First-principles data

crystal & space group & case & method & result & expt. \\
\hline
tetragonal Ni₂Pd₄Pt₃ & I4/mmm, #139 & double counting: fixed, kelvin: 600 & r2SCAN+DMFT at 600 K with a fixed double counting & relative DMFT spectral weight of the magnetic ions at the poorer gap edge (taken as 0 for no gap or a gap set by a wide band) 0.00 % & - \\
C40 tantalum disilicide(202̄1) & - & - & r2SCAN & vacuum work function 4.43 eV & TaSi2 (P6222): work function 4.71 eV (298 K) \\
monoclinic C₉Sc₄V₆(001) & Cm, #8 & - & r2SCAN & surface energy 1.51 J m-2 & - \\
tetragonal BaKO₆PoSc & P4/nmm, #129 & element: O, face: (1 0 0) & r2SCAN & formation energy of a surface O vacancy -0.34 eV & - \\
orthorhombic Cd₂O₄Pb & Pbam, #55 & - & r2SCAN & incompressibility 137 GPa & - \\
Mg11Cd6Zn12GeSe30 & P1 & (010) surface & r2SCAN & surface energy 0.41 J m-2 & - \\
trigonal GdNO₁₅Sn₁₂Sr₃ & P3, #143 & - & HSE06 & calculated energy gap 2.07 eV & - \\
monoclinic Ca₂La₂NiO₈ & P2₁/c, #14 & - & r2SCAN & total magnetic moment per atom 0.00 Bohr magnetons per atom & - \\